At the DFT-LDA level, a two-dimensional (2D) nanosheet of TiSSe [R3m] (thickness of 3 layers) (remark: doubtful) shows an EA of 6.03 eV.